{"formula": "CsScS2", "sg": "R-3m, rhombohedral", "case": "neutral Sc interstitial (Sc_i), periodic cell with 28 atoms", "xc": "PBEsol+SOC", "remark": "doubtful: the moment doesn't fit the electron count, so bands are partly filled on this k-mesh", "net spin moment of the cell [μB]": 1.47, "largest spin moment on one atom [μB]": 0.410, "largest orbital moment on one atom, in size [μB]": 0.006}